Computed values

According to r²SCAN+rVV10, a free-standing (100) slab of polar orthorhombic (Pca21) Hf₀.₅Zr₀.₅O₂ with 2 cation layers (c-axis polarization, alternating hafnium and zirconium planes, H₂O uptake of 2 per 26 Å² per side) (remark: not checked against measurements) has a mean bond length of O bound to 2 cations (at the polarization's positive face) of 2.01 Å, a mean Bader charge of O bound to 2 cations (at the polarization's positive face) of -1.26 e, a mean bond length of O bound to 3 cations (at the polarization's positive face) of 2.14 Å, a mean Bader charge of O bound to 3 cations (at the polarization's positive face) of -1.35 e, a mean bond length of O bound to 4 cations (at the polarization's positive face) of 2.18 Å and a mean Bader charge of O bound to 4 cations (at the polarization's positive face) of -1.33 e.